Calculated properties

crystal & symmetry & case & method & result \\
\hline
Zr2VSi2 & P4/mbm & - & DFT (r2SCAN) & formation energy -0.81 eV per atom \\
tetragonal Mo₈NbTa & P4/m, tetragonal & -1% isotropic strain within the (100) plane & CHGNet 0.3.0 (machine-learned potential) & volume 16.2 Å³ per atom \\
tetragonal Zn₃Pd₄Mg & P4/mmm, tetragonal & - & hybrid DFT (HSE06) & theoretical band gap 0.00 eV \\
SnGeS3 & P-31m & on the lattice of SnGeSe3 & rev-vdW-DF2 & density of states within about 0.2 eV of the Fermi level 0.611 states/eV per atom \\
orthorhombic Mn₃CoFe₄B₄ & Amm2, orthorhombic & - & DFT-PBEsol & formation energy -0.39 eV per atom \\
monoclinic C₅H₁₀N₂Se₂ & C2/c, monoclinic & - & r²SCAN+D3(BJ) & theoretical smallest direct gap 2.792 eV \\
orthorhombic Ni₃PdFe₃Mn & Imm2, orthorhombic & - & DFT (r2SCAN) & density of states within about 0.2 eV of the Fermi level 0.617 states/eV per atom; spin polarisation near the Fermi level -56.15 %; largest spin moment on one atom 3.707 μB \\
rhombohedral MoTa₄ & R3̄m, rhombohedral & - & WC & volume 17.2 Å³ per atom \\